Simulation summary

formula, symmetry, case, method, remark, result
4H-SiC, "P6₃mc, no. 186", "vacancy-Ge pair (Vac(C)–Ge(Si)), hk configuration, Si(h) and C(k) sites, total magnetic moment 1 μ_B for q = +1 and 0 μ_B for q = 0", HSE06 + one-dimensional multiphonon theory, "from an extrapolated curve; other routes probably dominate; such values missed their lab check badly, and real capture can be far faster", "direct nonradiative multiphonon electron capture cross section at T = 300 K, initial charge state +1 2.2e-17 cm²; direct nonradiative multiphonon electron capture cross section at T = 150 K, initial charge state +1 1.7e-17 cm²; direct nonradiative multiphonon electron capture cross section at T = 450 K, initial charge state +1 3.8e-17 cm²; electron capture coefficient C_n at 300 K by direct multiphonon capture, initial charge state +1 4.3e-10 cm³/s; local Arrhenius activation energy of the electron-capture cross-section σ_n at about 300 K, trap charge +1 before capture 0.03 eV"
InGaZnO₄, "P2/m, no. 10", "F-Si pair (Fᵢ–Si(Ga)), no cation disorder, net spin moment 1 μB in charge state +1 and 0 μB in charge state 0, charge state 0 being a metastable configuration", r²SCAN + one-dimensional multiphonon theory with HSE06 coupling, "the same atoms are lower as another defect; one vibration describes it poorly; one charge would lose its carrier to a band; from an extrapolated curve; such values missed their lab check badly, and real capture can be far faster", "direct nonradiative multiphonon hole capture cross section at T = 300 K, initial charge state 0 1.8e-19 cm²"
MgO, "Fm3̄m, no. 225", "Pb at the Mg position (Pb(Mg)), spin magnetic moments of 1 and 0 μB in charge states +1 and 0, respectively", HSE06 + one-dimensional multiphonon theory, "other routes probably dominate; such values missed their lab check badly, and real capture can be far faster", "direct nonradiative multiphonon electron capture cross section at T = 300 K, initial charge state +1 2.2e-19 cm²; direct nonradiative multiphonon electron capture cross section at T = 150 K, initial charge state +1 2.2e-19 cm²; direct nonradiative multiphonon electron capture cross section at T = 450 K, initial charge state +1 5.8e-19 cm²; electron capture coefficient C_n at 300 K by direct multiphonon capture, initial charge state +1 4.3e-12 cm³/s; local Arrhenius activation energy of the electron-capture cross-section σ_n at about 300 K, trap charge +1 before capture 0.04 eV; direct nonradiative multiphonon hole capture cross section at T = 300 K, initial charge state 0 2.7e-24 cm²"
beta-Ga2O3, C2/m, "Pd on Ga's site, on the Ga site with 6 O neighbours at a mean 2.00 Å, net spin 0 μB at charge +1 and 1 μB at charge 0", DD-r²SCAN + one-dimensional multiphonon theory with HSE06 coupling, "from an extrapolated curve; other routes probably dominate; depends on where the coupling is taken; such values missed their lab check badly, and real capture can be far faster", "direct nonradiative multiphonon electron capture cross section at T = 300 K, initial charge state +1 6.6e-19 cm²"